Calculated properties

With CCSD(T)//ωB97X-D3(BJ), we obtain for the gas-phase dissociative electron attachment e⁻ + Ga(tBu) → Ga⁻ + tBu (remark: not checked against measurements; an atom's spin-orbit lowering may be too small) a 0 K thermochemical threshold energy of 1.98 eV.